First-principles data

compound; symmetry; functional; V/N [Å^3/atom]
ZrTiNi2Si4; Pm, monoclinic; LDA; 13